With a mean-field microkinetic model on r2SCAN+rVV10//rev-vdW-DF2 (worse than guessing on published processes), we obtain for Ru-on-Ru(0001) ALD (thermal, first reactant Ru(cod)(CO)3, second reactant O2) (doses: 10 Pa for 2 s then 100 Pa for 10 s, with 5 s purges, cod: 1,5-cyclooctadiene) (remark: this model missed its lab check; the model has no sink for the precursor's carbon, so any that stays limits growth; self-limited growth) a net Ru deposition per ALD cycle at 400 °C of 2.4 atoms/nm².